crystal & system & functional & remark & ΔE_sol for host + monoclinic TaON → doped host + monoclinic HfO2 [eV per Ta] & magnitude of the change in the vacuum-level step ΔE_vac due to doping [eV] \\
\hline
a free-standing (-111) film of 6 cation layers cut from monoclinic (P21/c) Hf0.5Zr0.5O2 & Hf and Zr in alternate planes, bare, doped with 1 Ta for Hf and 1 N for O per 44 Å² cell, dopants in the middle layers & PBEsol on r²SCAN+rVV10 geometries & not checked against measurements & 0.484 & 0.14 \\